First-principles data

compound & system & functional & remark & Sr dopant segregation energy from the center of the film (negative favors segregation) [eV per Sr] \\
\hline
freestanding ZrO$_{2}$ membrane with (101) faces and 6 cation layers, derived from the tetragonal P42/nmc polymorph & indexed on a 3.6 × 3.6 × 5.2 Å cell, with 2 H2O taken up on each face, doped with 1 Sr for Zr and 1 O vacancy per 45 Å² cell, dopants in the second cation layer & PBEsol on r2SCAN+rVV10 geometries & the same calculation in r2SCAN+rVV10 missed its lab check; includes a lasting rearrangement of the host; includes a rearrangement of a face with the dopants in the middle & -0.725 \\